Compound; Symmetry; System; Method; Remark; Largest on-site spin moment [Bohr magnetons]
Zn15InS16; P3m1; -; DFT-PBE; doubtful: the moment doesn't fit the electron count, so bands are partly filled on this k-mesh; 0.173
Ge3Si; Cm, no. 8; neutral v_Si (site 1 of 3), 36-atom cell; HSEsol; -; 0.000
Cr2SbBr2I; Pmm2; sheet, 2 layers; HSE03; -; 3.677
MnSb2F12; P-1, no. 2; nanosheet, 1 layer; DFT-HSE06; -; 4.280